Computed values

formula	case	method	remark	energy relative to Ab Ba stacking [meV per unit cell]
antiparallel bilayer of boron phosphide in Ab Cb stacking	stacking sequence read from the bottom up, capital letters denote anions	r2SCAN+rVV10	not checked against measurements	-41.44